At the DD-RSH-CAM level, niobium incorporated on the molybdenum sublattice in silver dimolybdate in P-1, No. 2 (crystallographic site 2i, (x, y, z) = (0.24, 0.73, 0.04)) shows a transition level above valence band (+1/0) of 0.99 eV, a transition level below conduction band (+1/0) of 3.08 eV, a transition level above valence band (0/-1) of 1.21 eV and a transition level below conduction band (0/-1) of 2.85 eV.

At the r2SCAN+rVV10 with HSE06 band edges level, nitrogen incorporated on the tellurium sublattice in rhombohedral antimony(III) telluride in R-3m, No. 166 (6c (0, 0, 0.21)) shows a transition level above valence band (0/-1) of 0.00 eV and a transition level below conduction band (0/-1) of 0.43 eV.

According to hybrid DFT (HSE06), Be on B's site next to a vacancy of B in cubic BAs in F-43m (remark: at or just beyond a band edge in HSE06) has a transition level above valence band (+1/0) of -0.06 eV and a transition level below conduction band (+1/0) of 1.89 eV.

At the DFT (r2SCAN) level, a defect pair of calcium incorporated on the hafnium sublattice and fluorine incorporated on the oxygen sublattice in m-hafnia (remark: at or just beyond a band edge in HSE06) shows a transition level above valence band (-1/-2) of 4.94 eV.

According to hybrid DFT (HSE06), W vacancy in Sn5W8O22 in P63/m (site 12i at 0.06 0.22 0.56) (remark: further charges may be stable) has a transition level above valence band (+4/+2) of 0.33 eV, a transition level below conduction band (+4/+2) of 2.03 eV, a transition level above valence band (+2/0) of 0.72 eV, a transition level below conduction band (+2/0) of 1.63 eV, a transition level above valence band (0/-1) of 1.18 eV and a transition level below conduction band (0/-1) of 1.17 eV.

According to PBE0, a defect pair of boron incorporated on the silicon sublattice and a nitrogen vacancy defect in disilicon dinitride oxide in Cmc21, No. 36 (remark: B_Si–v_N(+2) can rearrange into a lower defect; B_Si–v_N can rearrange into a lower defect) has a transition level above valence band (+2/0) of 1.38 eV.

At the r2SCAN with HSE06 band edges level, chromium incorporated on the zinc sublattice in BaO2Se2SrZn2 in P3m1, No. 156 (1c site (2/3, 1/3, 0.77)) (remark: further charges may be stable) shows a transition level above valence band (+2/+1) of 0.82 eV, a transition level below conduction band (+2/+1) of 2.32 eV, a transition level above valence band (+1/0) of 1.59 eV, a transition level below conduction band (+1/0) of 1.55 eV, a transition level above valence band (0/-1) of 2.95 eV and a transition level below conduction band (0/-1) of 0.19 eV.

At the hybrid DFT (HSE06) level, sulfur incorporated on the oxygen sublattice in Ga3O7P in R3m, No. 160 (Wyck. 9b, frac. coords. 0.21 0.79 0.77) (remark: further charges may be stable) shows a transition level above valence band (+4/+2) of 1.24 eV, a transition level below conduction band (+4/+2) of 4.19 eV, a transition level above valence band (+2/0) of 1.81 eV and a transition level below conduction band (+2/0) of 3.62 eV.

According to DD-RSH-CAM, an arsenic vacancy defect in As4BeGe2Zn in I-4, No. 82 has a transition level above valence band (+1/0) of 0.27 eV, a transition level below conduction band (+1/0) of 1.07 eV, a transition level above valence band (0/-1) of 0.57 eV and a transition level below conduction band (0/-1) of 0.77 eV.

According to hybrid DFT (HSE06), a silicon vacancy defect in O5SiSrTi in C2/c, No. 15 has a transition level above valence band (+4/+3) of 1.26 eV, a transition level below conduction band (+4/+3) of 3.26 eV, a transition level above valence band (+3/+2) of 1.62 eV, a transition level below conduction band (+3/+2) of 2.90 eV, a transition level above valence band (+2/+1) of 1.88 eV and a transition level below conduction band (+2/+1) of 2.64 eV.

According to hybrid DFT (HSE06), Sb on Ge's site in CdIn2GeAs4 in I-42m has a transition level above valence band (+1/0) of 0.47 eV and a transition level below conduction band (+1/0) of 0.00 eV.

At the DD-RSH-CAM level, phosphorus incorporated on the oxygen sublattice in HZO in P21, No. 4 (Wyck. 2a, frac. coords. 0.43 0.14 0.37) (remark: further charges may be stable) shows a transition level above valence band (+3/+1) of 3.58 eV, a transition level below conduction band (+3/+1) of 3.15 eV, a transition level above valence band (+1/-1) of 3.97 eV and a transition level below conduction band (+1/-1) of 2.77 eV.

According to hybrid DFT (HSE06), a molybdenum vacancy defect in Mo2N7Sr5 in P-1, No. 2 (crystallographic site 2i, (x, y, z) = (0.38, 0.79, 0.41)) has a transition level above valence band (0/-1) of 1.42 eV and a transition level below conduction band (0/-1) of 0.67 eV.

According to hybrid DFT (HSE06), a strontium vacancy defect in S3SnSr in Pnma, No. 62 has a transition level above valence band (0/-2) of 0.99 eV and a transition level below conduction band (0/-2) of 0.62 eV.

At the r2SCAN+rVV10 with HSE06 band edges level, F on S's site in SiSeS in Cmmm shows a transition level above valence band (+1/0) of 1.13 eV, a transition level below conduction band (+1/0) of 1.91 eV, a transition level above valence band (0/-1) of 1.52 eV and a transition level below conduction band (0/-1) of 1.52 eV.

According to r2SCAN with HSE06 band edges, nitrogen incorporated on the sulfur sublattice in Ag2S4SiZn in Pc, No. 7 (Wyck. 2a, frac. coords. 0.61 0.13 0.01) (remark: further charges may be stable) has a transition level above valence band (+2/-1) of 0.18 eV and a transition level below conduction band (+2/-1) of 2.77 eV.

At the r2SCAN+rVV10 with HSE06 band edges level, Er on Cd's site in Ag2CdSnS4 in Pc (remark: 4f levels left out) shows a transition level above valence band (+1/0) of 1.56 eV and a transition level below conduction band (+1/0) of 0.02 eV.

According to PBE0, an aluminum vacancy defect in aluminum nitride (remark: v_Al can rearrange into a lower defect) has a transition level above valence band (+1/0) of 1.41 eV, a transition level above valence band (0/-1) of 2.39 eV, a transition level above valence band (-1/-2) of 2.77 eV and a transition level above valence band (-2/-3) of 3.22 eV.

According to DD-RSH-CAM, an oxygen vacancy defect in Ca5Ga6O14 in Cmc21, No. 36 (Wyck. 8b, frac. coords. 0.16 0.15 0.91) (remark: further charges may be stable) has a transition level above valence band (+2/0) of 4.38 eV and a transition level below conduction band (+2/0) of 2.42 eV.

According to r2SCAN+rVV10 with HSE06 band edges, nickel incorporated on the copper sublattice in CuTe2Y in P3m1, No. 156 (remark: further charges may be stable) has a transition level above valence band (0/-1) of 0.41 eV and a transition level below conduction band (0/-1) of 0.71 eV.

At the hybrid DFT (HSE06) level, nitrogen incorporated on the selenium sublattice in Bi2MgSe4 in R-3m, No. 166 (6c (0, 0, 0.13)) shows a transition level above valence band (0/-1) of 0.00 eV and a transition level below conduction band (0/-1) of 1.20 eV.

At the r2SCAN with HSE06 band edges level, N vacancy in Si2(CN2)N2 in Aea2 (site 8b at 0.03 0.09 0.06) (remark: further charges may be stable) shows a transition level above valence band (+1/0) of 2.94 eV, a transition level below conduction band (+1/0) of 2.83 eV, a transition level above valence band (0/-1) of 3.94 eV and a transition level below conduction band (0/-1) of 1.83 eV.

At the r2SCAN+rVV10 with HSE06 band edges level, lithium incorporated on the zinc sublattice in CdSe4Zn3 in Amm2, No. 38 (Wyck. 2a, frac. coords. 0 0 0.5) shows a transition level above valence band (0/-1) of 0.06 eV and a transition level below conduction band (0/-1) of 1.97 eV.

According to r2SCAN with HSE06 band edges, magnesium incorporated on the copper sublattice in 3R-CuLaO2 has a transition level above valence band (+1/0) of 2.65 eV, a transition level below conduction band (+1/0) of 1.22 eV, a transition level above valence band (0/-1) of 2.88 eV and a transition level below conduction band (0/-1) of 0.98 eV.

At the hybrid DFT (HSE06) level, Zr on La's site in cubic La2O3 in Ia-3 (site 8a at 0 0 0) shows a transition level above valence band (+1/0) of 4.49 eV and a transition level below conduction band (+1/0) of 0.45 eV.

According to hybrid DFT (HSE06), nitrogen incorporated on the oxygen sublattice in O8SnSrV2 in C2/c, No. 15 (8f site at (0.23, 0.23, 0.21)) has a transition level above valence band (+3/+2) of 0.50 eV, a transition level below conduction band (+3/+2) of 4.35 eV, a transition level above valence band (0/-1) of 2.33 eV and a transition level below conduction band (0/-1) of 2.52 eV.

According to hybrid DFT (HSE06), interstitial hydrogen in Br6CaLiY in P-31c, No. 163 has a transition level above valence band (+1/-1) of 3.00 eV and a transition level below conduction band (+1/-1) of 2.21 eV.

According to hybrid DFT (HSE06), Li on Sr's site in Sr2ZnSbP in P21/m (site 2e at 0.19 0.25 0.4) has a transition level above valence band (0/-1) of 0.01 eV and a transition level below conduction band (0/-1) of 0.98 eV.

According to r2SCAN with HSE06 band edges, interstitial H in ZnC2O4 in P21/c has a transition level above valence band (+1/-1) of 3.19 eV and a transition level below conduction band (+1/-1) of 1.99 eV.

At the r2SCAN+rVV10 with HSE06 band edges level, chlorine incorporated on the sulfur sublattice in AsS2Sb2 in C2/m, No. 12 (crystallographic site 4i, (x, y, z) = (0.2, 0, 0.74)) (remark: further charges may be stable) shows a transition level above valence band (+1/0) of 0.64 eV and a transition level below conduction band (+1/0) of 0.00 eV.

At the r2SCAN+rVV10 with HSE06 band edges level, arsenic incorporated on the phosphorus sublattice in CaP2Sr in P-62m, No. 189 (crystallographic site 2e, x/a = 0, y/b = 0, z/c = 0.19) shows a transition level above valence band (0/-1) of 0.98 eV and a transition level below conduction band (0/-1) of 0.16 eV.

According to hybrid DFT (HSE06), interstitial hydrogen in Ba2NdO6Sb in R-3, No. 148 (remark: 4f levels left out) has a transition level above valence band (+1/-1) of 4.01 eV and a transition level below conduction band (+1/-1) of 1.72 eV.